{"formula": "Ta4Se9S3", "sg": "Pm", "xc": "rev-vdW-DF2", "V/N [Å³ per atom]": 20.8}